DFT results

We ran DFT-r2SCAN on Ta16Al7LiO48 [Fmmm] and found that its energy of formation is -3.1 eV per atom.
We ran DFT-r2SCAN on Ir16CuSr7O48 [C2] and found that its energy of formation is -1.3 eV per atom.